Calculated properties

Within DFT (LDA), tetragonal Cu₂BaGeAs (#107) is found to have a density of 7.33 g/cm³ and an electronic density of states at the Fermi level N(EF) of 0.33 per eV per atom.

delta-CdI₂O₆ was studied in r2SCAN+D4, where its density equals 5.46 g/cm³ and its energy above the lowest-energy combination of other phases equals -79 meV/atom. Experiment gives CdI2O6 (phase not stated) a density of 6.43 g/cm³ (298 K).

cubic IrTlCs₂Br₆ (#225) was studied in DFT-r2SCAN, where its K0 equals 21 GPa, its shear modulus of elasticity equals 9 GPa and its tensile modulus equals 24 GPa.

Within r2SCAN, of the electrons alone, at long wavelengths, NaAlSiO4 (P213) is found to have a double refraction of 0.000 and an index of refraction of 1.493. When NaAlSiO4 (nepheline, P63) is measured, the size of the birefringence is 0.004. When NaAlSiO4 (nephelite, P63) is measured, the refractive index is 1.537 (at 589 nm, single value).